Simulation summary

Crystal & Case & Theory & Result \\
\hline
gaseous Fe(CO)4(N2) & - & ωB97M-V//PBE0-D3(BJ) & ground-spin-state multiplicity 1 \\
gaseous Mo(NtBu)F2 & name: (tert-butylimido)difluoromolybdenum & ωB97M-V//ωB97X-D3(BJ) & spin degeneracy of the electronic ground state 3 \\